First-principles data

crystal; system; theory; remark; result
bare (111)-oriented silver surface; ordered monolayer of the carboxylic acid C8H8O2 (R-COOH → RCOO* + ½ H2, R = benzyl), molecular coverage 3.97 nm⁻², 2 per periodic cell; optB88-vdW on rev-vdW-DF2 geometries; "this kind of calculation missed its lab check; such changes were mostly too negative; noisy by about 0.05 eV"; change in work function on coating -0.11 eV
bare (111)-oriented rhodium surface; ordered monolayer of the phosphonic acid C12H24F3O3P (R-PO(OH)2 → RPO3H* + ½ H2, R = 12,12,12-trifluorododecyl), molecular coverage 3.22 nm⁻², 1 per periodic cell; BEEF-vdW on rev-vdW-DF2 geometries; "this kind of calculation missed its lab check; such changes were mostly too negative"; change in work function on coating -0.64 eV
bare Al(111); ordered monolayer of the amine C4H11N (R-NH2 → RNH2*, R = butyl), 4.15 molecules per nm², 2 per cell; BEEF-vdW on rev-vdW-DF2 geometries; "this kind of calculation missed its lab check; such changes were mostly too negative; a thicker slab binds a little more weakly; its size may be too small, as electrons may leak into the layer"; change in work function on coating -2.13 eV
bare GaN(10-10); ordered monolayer of the thiol C6H5F9S (R-SH → RS* + H*, R = 1H,1H,2H,2H-perfluorohexyl, H* on a surface anion), 2.43 molecules per nm², 2 per cell; BEEF-vdW on rev-vdW-DF2 geometries; "this kind of calculation missed its lab check; such changes were mostly too negative"; change in work function on coating (the step in the vacuum level, with no band bending) 0.05 eV
bare Nb(110); ordered monolayer of the thiol C18H38S (R-SH → RS* + ½ H2, R = octadecyl), 3.72 molecules per nm², 2 per cell; optB88-vdW on rev-vdW-DF2 geometries; "this kind of calculation missed its lab check; such changes were mostly too negative; noisy by about 0.05 eV"; change in work function on coating -1.87 eV
bare α-Al2O3(1-102) slab; ordered monolayer of the alcohol C12H26O (R-OH → RO* + H*, R = dodecyl, H* on a surface anion), molecular coverage 4.11 nm⁻², 1 per periodic cell; rev-vdW-DF2; "this kind of calculation missed its lab check; such changes were mostly too negative"; change in work function on coating (the step in the vacuum level, with no band bending) -0.51 eV